Calculated properties

Formula & Symmetry & Functional & Net moment [μB/atom] \\
\hline
LaPCl & C2/m, #12 & r²SCAN+rVV10 & 0.00 \\
TlCsH$_2$ & Cmcm, #63 & r²SCAN & 0.00 \\
V$_6$S$_5$Cl$_2$ & Cm, #8 & r²SCAN & 0.00 \\
SnPbTl$_2$S$_4$ & P2$_1$, #4 & r²SCAN+rVV10 & 0.00 \\
BiRa$_3$O$_3$Br$_3$ & R3m, #160 & r²SCAN+rVV10 & 0.00 \\
Cs7Au3Sn4 & P-43m & GGA-PBE & 0.00 \\
CuSbCl & P-3m1, #164 & r²SCAN+rVV10 & 0.00 \\
NiO$_2$H & Pmn2$_1$, #31 & r²SCAN & 0.25 \\